DFT results

Crystal  Case  Functional  Remark  Transition-state energy (relative to the separated reactants) [eV]  Activation barrier (from the adsorbed state) [eV]
OH-terminated amorphous SiO2 (4.1 OH nm⁻²)  reaction Ru(dmbd)(CO)3 → Ru(dmbd)(CO)2* + CO (Ru(dmbd)(CO)3 = tricarbonyl(2,3-dimethylbutadiene)ruthenium) at a full inhibitor layer of butylphosphonic acid (bound by BuPO3H2 + OH* → PC4H10O3* + H2O; 3.4 per nm²), in-plane cell area 1.45 nm²  HSE06-D3(BJ)//r2SCAN+rVV10  not checked against measurements; from a constrained structure, not a true saddle; one patch of a glass that a learned potential made; the slab has a lower form  4.98  5.75